Computed values

MnAl2Ga (#136) | r2SCAN (remark: doubtful: it includes the strain energy of another functional's geometry) | formation energy referenced to the P42/mnm phases of MnGa3 and MnAl3 -18.82 meV atom⁻¹